* the reaction cyclo[CCH(O)CH2CH2CCHCHCH2]* + O* → cyclo[CCH(O)CH2CH2CCHCHCH]* + OH* on Rh(100): harmonic transition-state theory on RPBE//rev-vdW-DF2 common logarithm of the rate constant of the forward reaction in s⁻¹ per site, at 200 °C and unit coverages 2.2, common logarithm of the rate constant of the forward reaction in s⁻¹ per site, at 300 °C and unit coverages 4.1, common logarithm of the rate constant of the forward reaction in s⁻¹ per site, at 400 °C and unit coverages 5.4, log10 of the reverse rate constant in s⁻¹ at 300 °C, per site at unit coverages 0.5